First-principles data

## K2LiAgTiS4 (P1)
r2SCAN meta-GGA results
mean nearest-neighbour (NN) distance of lithium for a coordination number of 3: 2.465 Å